Task: estimate the r2SCAN+U result for lithium iron chromium fluoride (LiFeCrF6) [#102].
Answer: average volume per atom 11.1 A^3/atom

Experiment gives Ni2MnGa (Fm-3m) a density of 8.09 g/cm³ (L21, powder, X-ray density from cell 5.835 A, X-ray diffraction).
Task: estimate the r2SCAN result for the Ni-Mn-Ga compound Ni2MnGa [#225].
Answer: density ρ 8.37 g cm⁻³, energy relative to the most stable decomposition products 11 meV per atom, crystal binding energy relative to isolated atoms 4.22 eV/atom and density of states at the Fermi level 0.81 per eV per atom

Task: estimate the PBE result for BaNdV2O6 [P4/mmm].
Answer: formation energy -2.77 eV/atom

Measurements on O5V2 (Pmmn) find a cohesive energy of 5.56 eV per atom. Measurements on O5V2 (shcherbinaite, Pmmn) find a density of 3.36 g/cm³ (synthetic).
Q: What does r2SCAN give for beta-O5V2?
A: The density ρ is 3.71 g cm⁻³ and the crystal binding energy relative to isolated atoms is 5.81 eV/atom.

Q: What does r2SCAN+rVV10 give for AsSiTh [#129]?
A: The formation energy is -0.81 eV/atom.

Q: What does r2SCAN give for the Mn-Rh compound Mn7Rh3 [#65]?
A: The density ρ is 8.23 g cm⁻³, the energy relative to the most stable decomposition products is -3 meV per atom, the crystal binding energy relative to isolated atoms is 4.26 eV/atom and the density of states at the Fermi level is 0.36 per eV per atom.

Task: estimate the PBE result for F2O3Si2 [#150].
Answer: average volume per atom 17.3 A^3/atom

Task: estimate the r2SCAN+U+rVV10 result for Na3GdMn2O6 [P-1].
Answer: formation energy -2.31 eV/atom

Q: What does r2SCAN+rVV10 give for Ca3Ge2O4Te3 [#160]?
A: The calculated band-gap energy is 1.77 eV.

Q: What does r2SCAN give for Eu2GeSe4 [P21]?
A: The total magnetic moment per atom is 2.00 Bohr magnetons per atom.

Task: estimate the HSE06 result for sodium magnesium phosphide (NaMgP) [#194].
Answer: calculated band-gap energy 1.95 eV

Task: estimate the PBEsol result for NaBiV2O6 [I4mm].
Answer: maximum on-site magnetic moment 0.62 μ_B, μ_0M_s 0.00 T and ferromagnetic stabilization energy relative to the lowest competing magnetic order -21 meV per magnetic atom